First-principles data

## Si0.5Ge0.5(100)-(2×1), with one H on each dimer atom versus amorphous HfO2 with 6.7 OH per nm², initial uptake of tetrakis(dimethylamido)hafnium after the inhibitor (dimethylamino)trimethylsilane (100 Pa; a layer with a one-molecule gap in each cell wherever it stays), partial pressure of the precursor: 10 Pa
transition-state theory on HSE06-D3(BJ)//r2SCAN+rVV10 (no better than guessing on published processes) results
remark: r2SCAN+rVV10 missed its lab check on sticking probabilities; first steps on ideal surfaces, not a film's selectivity; one patch of a glass that a learned potential made; this approach missed its lab check on selectivity; uptake on H-terminated SiGe may be too low; uptake on HfO2 is rough
log10 of the uptake rate on H-terminated SiGe over that on HfO2 (150 °C): -1.6
log10 of the uptake rate on H-terminated SiGe over that on HfO2 (250 °C): -2.5